Simulation summary

interstitial O in a-InGaZnO<sub>4</sub> at a reduced density of 4.75 g/cm³
functional: HSE
remark: a learned potential made the glass; not checked against measurements; a lower hop is often missed
standard deviation over sites of the lowest single-hop barrier (charge -2, the spare oxide ion moves on): 0.26 eV

a-In-W-Zn-O (In:W:Zn = 3:1:2) containing an H_i defect
functional: HSE06 (relaxed in HSE06)
remark: a learned potential made the glass; not checked against measurements; in r2SCAN it would probably ionise first at some sites
standard deviation among sites of the lowest barrier to a single H jump between cations, q = -1: 0.34 eV

an O vacancy in amorphous In-Ga-Sn oxide (In:Ga:Sn = 1:1:1)
functional: DD-PBE0
remark: a learned potential made the glass; not checked against measurements; only 6 of 12 sites gave a value; in r2SCAN it would probably ionise first at most sites; a larger cell would probably lower r2SCAN's barrier at most sites
site-to-site spread (SD) of the lowest single-jump vacancy barrier, q = 0: 0.43 eV